Simulation summary

CaIn5O8 [F-43m] by MACE-MPA-0 (machine-learned potential) => lowest optical-branch frequency at the BZ center (negative for an imaginary mode) 85.79 1/cm
YGa12 [Fm-3m, cubic] by PBEsol => lowest optical-branch frequency at the BZ center (negative for an imaginary mode) -67.19 1/cm
Ta5WMo4 [P4/mmm] by MACE-MPA-0 (machine-learned potential) => lowest optical-branch frequency at the BZ center (negative for an imaginary mode) 40.04 1/cm
ordered MoS0.5Se1.5 [P3m1, trigonal], ε_biax = -3% in the (0001) plane by PET-OMat-S+D3(BJ) (machine-learned potential) => lowest optical-branch frequency at the BZ center (negative for an imaginary mode) 26.43 1/cm